Simulation summary

Q: What does r2SCAN+rVV10 give for the reaction Ge-Ge + CH3OH → Ge-OCH3 + H-Ge of one molecule with one Ge-Ge bond in a-GeSe (in the reacted configuration of a chosen 2.47 Å Ge–Ge bond whose attacked Ge is bonded to 2 Se and 2 Ge and whose leaving Ge is bonded to 2 Se and 2 Ge at 91°, 102° and 151° to it) (remark: a learned potential made the glass; other bonds change too)?
A: The distance of the leaving Ge from the Ge under attack is 3.43 Å, the distance of the molecule's oxygen atom from the attacked germanium atom is 1.82 Å, the O(molecule)–H(transferred) distance is 2.36 Å and the distance between the leaving-group germanium and the transferring hydrogen is 1.53 Å.